Simulation summary

monoclinic Hf5NbN6 (space group C2/m) / DFT (PBEsol) / bulk modulus B 290 GPa
Sr5Ti5O13 (space group P4/m) / r2SCAN meta-GGA / bulk modulus B 138 GPa